Computed values

- La6Pt4CuAuIn6 (P-62m, hexagonal): r2SCAN+rVV10+SOC (remark: doubtful: it includes the strain energy of another functional's geometry) enthalpy of mixing ΔH_mix from the P-62m end members La3Pt2CuIn3 and La3Pt2AuIn3 1.321 meV/atom